Calculations on the band of the O-H stretch of OH bonded to Si (the lower in wavenumber of 2 such; one mode per cell) at the reacting site before the step O-SiH2I* + H2O → O-SiH2(OH)* + HI (earlier: SiH2I2 binds at O-H and loses I as HI) on alpha-cristobalite SiO2 (101) surface carrying 4.9 × 10¹⁴ single silanols/cm² (1.6 nm² surface cell) with DFT-PBEsol yield a mean bond length ⟨r⟩ of the stretching bonds of 0.982 Å.
With r2SCAN+rVV10, we obtain for the band of the Ge-O stretch of O bonded to Ge and Mo (mixed with the skeletal bend at Mo bonded to Cl and three O; one mode per cell) at the reacting site after the step O-H* + MoO2Cl2 → O-MoO2Cl* + HCl on Ge(100)-2×1 saturated with one OH and one H per dimer (OH groups aligned on one side of the row) (1.3 nm² surface cell) (remark: the product may have lower forms) a mean bond length ⟨r⟩ of the stretching bonds of 1.838 Å, a Cartesian interatomic force constant along the bond of 11.9 eV/Å² and a participation of the named motion in the band of 44 %.
Calculations on the band of the Si-P stretch of PH2 bonded to Si (mixed with the motion of the slab's own bonds; one mode per cell) at the reacting site after the step PH3(g) → PH2* + H* (at an adatom and the nearest rest atom (bare Si and bare Si)) on clean Si(111)-2×2 with adatoms (1.5 nm² surface cell) with r2SCAN+rVV10 (remark: the product may have lower forms) yield a mean bond length ⟨r⟩ of the stretching bonds of 2.269 Å, a Cartesian interatomic force constant along the bond of 9.3 eV/Å² and a participation of the named motion in the band of 77 %.
With r2SCAN+rVV10, we obtain for the band of the Si-N stretch of N bonded to two C, Hf and Si (mixed with the skeletal bend at N bonded to two C, Hf and Si; symmetric Si-C stretch of CH3 bonded to Si; one mode per cell) at the reacting site after the step O-H* + SiMe2(NMe2)2 → O-SiMe2(NMe2)* + HNMe2 on hydroxylated monoclinic HfO2(-111), with 2.3 terminal OH and 2.3 bridging OH per nm² (1.3 nm² cell) (remark: the product may have lower forms) a mean bond length ⟨r⟩ of the stretching bonds of 1.818 Å, a Cartesian interatomic force constant along the bond of 11.8 eV/Å² and a participation of the named motion in the band of 30 %.
With r2SCAN+rVV10, we obtain for the band of the C-H stretch of CH3 bonded to N (mixed with the symmetric C-H stretch of CH3 bonded to N; the 3rd highest in wavenumber of 3 such; 2 modes per cell) at the reacting site after the step N-H* + HfCp(NMe2)3 → N-Hf(C5H5)(NMe2)2* + HNMe2 on β-phase Si3N4 (0001) surface with areal densities of 6.0 NH2/nm² and 6.0 NH/nm² (1.5 nm² surface cell) (remark: the product may have lower forms) a mean bond length ⟨r⟩ of the stretching bonds of 1.103 Å, a Cartesian interatomic force constant along the bond of 26.7 eV/Å² and a participation of the named motion in the band of 78 %.
Calculations on the band of the O-H stretch of OH bonded to two Al (the lower in wavenumber of 2 such; one mode per cell) at the reacting site before the step O-H* + SiH2Cl2 → O-SiH2Cl* + HCl on hydroxylated α-Al2O3(0001), with 15.3 bridging OH per nm² (1.4 nm² cell) with r2SCAN+rVV10 yield a mean bond length ⟨r⟩ of the stretching bonds of 0.961 Å and a Cartesian interatomic force constant along the bond of 49.2 eV/Å².